| Crystal | Symmetry | Functional | Result |
|---|---|---|---|
| Ba-Sr-Pd-Sn compound BaSrPd₄Sn₂ | P6̄m2 | r2SCAN meta-GGA | N_5d(EF) of Ba in states/(eV·Ba atom) 0.44; N_4d(EF) of Sr in states/(eV·Sr atom) 0.33; N_4d(EF) of Pd in states/(eV·Pd atom) 0.30; N_5s(EF) of Sn in states/(eV·Sn atom) 0.039; N_5p(EF) of Sn in states/(eV·Sn atom) 0.89 |
| Zr-Pd-Zn compound ZrPd₃Zn₂ | P4/mmm | r2SCAN meta-GGA | N_4d(EF) of Zr in states/(eV·Zr atom) 0.93; N_4d(EF) of Pd in states/(eV·Pd atom) 0.20; N_3d(EF) of Zn in states/(eV·Zn atom) 0.005 |
| silver tin vanadium sulfide (Ag₂SnV₃S₆) | P6̄2m | r2SCAN meta-GGA | N_4d(EF) of Ag in states/(eV·Ag atom) 0.17; N_5s(EF) of Sn in states/(eV·Sn atom) 0.038; N_5p(EF) of Sn in states/(eV·Sn atom) 1.56; N_3d(EF) of V in states/(eV·V atom) 1.15; N_3p(EF) of S in states/(eV·S atom) 0.14 |
| Ni2VSe3 | P21/m | r2SCAN+rVV10 | N_3d(EF) of Ni in states/(eV·Ni atom) 0.74; N_3d(EF) of V in states/(eV·V atom) 0.45; N_4p(EF) of Se in states/(eV·Se atom) 0.31 |
| lanthanum nickel aluminum silicide (La₂Ni₆AlSi) | C2/m | r2SCAN meta-GGA | N_5d(EF) of La in states/(eV·La atom) 0.66; N_4f(EF) of La in states/(eV·La atom) 0.059; N_3d(EF) of Ni in states/(eV·Ni atom) 0.51; N_3p(EF) of Al in states/(eV·Al atom) 0.45; N_3p(EF) of Si in states/(eV·Si atom) 0.54 |
| manganese niobium selenide (MnNbSe₄) | P2/m | r2SCAN+rVV10 | N_3d(EF) of Mn in states/(eV·Mn atom) 0.29; N_4d(EF) of Nb in states/(eV·Nb atom) 0.74; N_4p(EF) of Se in states/(eV·Se atom) 0.25 |
| Y2Sc3Sb2 | C2/m | r2SCAN+rVV10 | N_4d(EF) of Y in states/(eV·Y atom) 0.64; N_3d(EF) of Sc in states/(eV·Sc atom) 0.74; N_5s(EF) of Sb in states/(eV·Sb atom) 0.010; N_5p(EF) of Sb in states/(eV·Sb atom) 0.054 |
| Ba-Ca-Au-Ga compound Ba₂CaAu₄Ga₃ | P4̄m2 | r2SCAN meta-GGA | N_5d(EF) of Ba in states/(eV·Ba atom) 0.69; N_3d(EF) of Ca in states/(eV·Ca atom) 0.43; N_5d(EF) of Au in states/(eV·Au atom) 0.094; N_4s(EF) of Ga in states/(eV·Ga atom) 0.051; N_4p(EF) of Ga in states/(eV·Ga atom) 0.81 |
| Mg-Ir-Cu-Zn compound MgIrCuZn | F4̄3m | r2SCAN meta-GGA | N_5d(EF) of Ir in states/(eV·Ir atom) 0.45; N_3d(EF) of Cu in states/(eV·Cu atom) 0.11; N_3d(EF) of Zn in states/(eV·Zn atom) 0.013 |
| Y-Zn-In compound Y₂Zn₂In₃ | Cmcm | r2SCAN meta-GGA | N_4d(EF) of Y in states/(eV·Y atom) 0.54; N_3d(EF) of Zn in states/(eV·Zn atom) 0.006; N_5s(EF) of In in states/(eV·In atom) 0.013; N_5p(EF) of In in states/(eV·In atom) 0.18 |
| Pr-Pd-Al compound PrPd₂Al | Pnma | r2SCAN meta-GGA | N_5d(EF) of Pr in states/(eV·Pr atom) 0.62; N_4d(EF) of Pd in states/(eV·Pd atom) 0.16; N_3p(EF) of Al in states/(eV·Al atom) 0.62 |
| silver copper selenide (AgCu₈Se₆) | R3̄ | r2SCAN meta-GGA | N_4d(EF) of Ag in states/(eV·Ag atom) 0.36; N_3d(EF) of Cu in states/(eV·Cu atom) 0.42; N_4p(EF) of Se in states/(eV·Se atom) 0.91 |
| KY2Ti2O5S2 | P4/mmm | r2SCAN meta-GGA | N_4d(EF) of Y in states/(eV·Y atom) 0.023; N_3d(EF) of Ti in states/(eV·Ti atom) 1.12; N_2p(EF) of O in states/(eV·O atom) 0.024; N_3p(EF) of S in states/(eV·S atom) 0.001 |
| YNi₂AsN | Cmcm | r2SCAN meta-GGA | N_4d(EF) of Y in states/(eV·Y atom) 0.18; N_3d(EF) of Ni in states/(eV·Ni atom) 0.86; N_4s(EF) of As in states/(eV·As atom) 0.045; N_4p(EF) of As in states/(eV·As atom) 0.51; N_2p(EF) of N in states/(eV·N atom) 0.32 |
| Mn2RhN | R-3m | r2SCAN meta-GGA | N_3d(EF) of Mn in states/(eV·Mn atom) 0.39; N_4d(EF) of Rh in states/(eV·Rh atom) 0.87; N_2p(EF) of N in states/(eV·N atom) 0.16 |
| bismuth tin telluride (BiSn₄Te₅) | I4/m | r2SCAN+rVV10 | N_6s(EF) of Bi in states/(eV·Bi atom) 0.006; N_6p(EF) of Bi in states/(eV·Bi atom) 1.48; N_5s(EF) of Sn in states/(eV·Sn atom) 0.014; N_5p(EF) of Sn in states/(eV·Sn atom) 0.56; N_5s(EF) of Te in states/(eV·Te atom) 0.073; N_5p(EF) of Te in states/(eV·Te atom) 0.085 |
| BaPa2Se5 | I4/mcm | r2SCAN+rVV10 | N_5d(EF) of Ba in states/(eV·Ba atom) 0.048; N_6d(EF) of Pa in states/(eV·Pa atom) 0.15; N_5f(EF) of Pa in states/(eV·Pa atom) 1.37; N_4p(EF) of Se in states/(eV·Se atom) 0.033 |
| barium calcium copper arsenide (BaCaCu₂As₂) | P3̄m1 | r2SCAN meta-GGA | N_5d(EF) of Ba in states/(eV·Ba atom) 0.25; N_3d(EF) of Ca in states/(eV·Ca atom) 0.016; N_3d(EF) of Cu in states/(eV·Cu atom) 0.018; N_4s(EF) of As in states/(eV·As atom) 0.001; N_4p(EF) of As in states/(eV·As atom) 0.039 |
| V-Sn compound V₅Sn | Cmmm | r2SCAN meta-GGA | N_3d(EF) of V in states/(eV·V atom) 1.01; N_5s(EF) of Sn in states/(eV·Sn atom) 0.010; N_5p(EF) of Sn in states/(eV·Sn atom) 0.091 |
| Ce-Co-In compound CeCoIn₅ | P4/mmm | r2SCAN meta-GGA | N_5d(EF) of Ce in states/(eV·Ce atom) 0.33; N_4f(EF) of Ce in states/(eV·Ce atom) 0.85; N_3d(EF) of Co in states/(eV·Co atom) 0.77; N_5s(EF) of In in states/(eV·In atom) 0.045; N_5p(EF) of In in states/(eV·In atom) 0.20 |
| Y-Ru-Rh-Ga compound YRuRh₂Ga₄ | R3̄m | r2SCAN meta-GGA | N_4d(EF) of Y in states/(eV·Y atom) 0.61; N_4d(EF) of Ru in states/(eV·Ru atom) 0.41; N_4d(EF) of Rh in states/(eV·Rh atom) 0.37; N_4s(EF) of Ga in states/(eV·Ga atom) 0.013; N_4p(EF) of Ga in states/(eV·Ga atom) 0.16 |
| Sr-Co-Ga compound SrCoGa | P4/nmm | r2SCAN+rVV10 | N_4d(EF) of Sr in states/(eV·Sr atom) 0.69; N_3d(EF) of Co in states/(eV·Co atom) 0.63; N_4s(EF) of Ga in states/(eV·Ga atom) 0.029; N_4p(EF) of Ga in states/(eV·Ga atom) 0.60 |
| SrSbF | P2₁/m | r2SCAN+rVV10 | N_4d(EF) of Sr in states/(eV·Sr atom) 0.068; N_5s(EF) of Sb in states/(eV·Sb atom) 0.023; N_5p(EF) of Sb in states/(eV·Sb atom) 0.27; N_2p(EF) of F in states/(eV·F atom) 0.004 |
| YCuZn4 | Pmma | r2SCAN meta-GGA | N_4d(EF) of Y in states/(eV·Y atom) 1.05; N_3d(EF) of Cu in states/(eV·Cu atom) 0.065; N_3d(EF) of Zn in states/(eV·Zn atom) 0.009 |
| scandium rhodium boride (ScRh₂B₃) | Cmcm | r2SCAN meta-GGA | N_3d(EF) of Sc in states/(eV·Sc atom) 0.22; N_4d(EF) of Rh in states/(eV·Rh atom) 0.43; N_2p(EF) of B in states/(eV·B atom) 0.13 |
| CaLa6Mg2 | C2/m | r2SCAN meta-GGA | N_3d(EF) of Ca in states/(eV·Ca atom) 0.48; N_5d(EF) of La in states/(eV·La atom) 0.89; N_4f(EF) of La in states/(eV·La atom) 0.10 |
| La3Y2NpN6 | C2/m | r2SCAN meta-GGA | N_5d(EF) of La in states/(eV·La atom) 0.32; N_4f(EF) of La in states/(eV·La atom) 0.036; N_4d(EF) of Y in states/(eV·Y atom) 0.20; N_6d(EF) of Np in states/(eV·Np atom) 0.13; N_5f(EF) of Np in states/(eV·Np atom) 0.39; N_2p(EF) of N in states/(eV·N atom) 0.041 |
| Tm-Pd-Ga compound TmPdGa | Pnma | r2SCAN meta-GGA | N_5d(EF) of Tm in states/(eV·Tm atom) 0.57; N_4d(EF) of Pd in states/(eV·Pd atom) 0.19; N_4s(EF) of Ga in states/(eV·Ga atom) 0.042; N_4p(EF) of Ga in states/(eV·Ga atom) 0.60 |
| lanthanum rhodium copper phosphide (La₂Rh₃CuP₄) | P4̄m2 | r2SCAN meta-GGA | N_5d(EF) of La in states/(eV·La atom) 0.44; N_4f(EF) of La in states/(eV·La atom) 0.090; N_4d(EF) of Rh in states/(eV·Rh atom) 0.48; N_3d(EF) of Cu in states/(eV·Cu atom) 0.14; N_3p(EF) of P in states/(eV·P atom) 0.29 |
| Ba-Au-Bi compound BaAu₂Bi₂ | P4/nmm | r2SCAN+rVV10 | N_5d(EF) of Ba in states/(eV·Ba atom) 0.30; N_5d(EF) of Au in states/(eV·Au atom) 0.13; N_6s(EF) of Bi in states/(eV·Bi atom) 0.020; N_6p(EF) of Bi in states/(eV·Bi atom) 0.57 |
| V-Ni-Rh compound V₅NiRh₄ | Pmmm | r2SCAN meta-GGA | N_3d(EF) of V in states/(eV·V atom) 1.10; N_3d(EF) of Ni in states/(eV·Ni atom) 0.70; N_4d(EF) of Rh in states/(eV·Rh atom) 0.35 |
| La-Pd-Ga compound La₃Pd₃Ga | C2/m | r2SCAN meta-GGA | N_5d(EF) of La in states/(eV·La atom) 1.06; N_4f(EF) of La in states/(eV·La atom) 0.11; N_4d(EF) of Pd in states/(eV·Pd atom) 0.15; N_4s(EF) of Ga in states/(eV·Ga atom) 0.054; N_4p(EF) of Ga in states/(eV·Ga atom) 0.63 |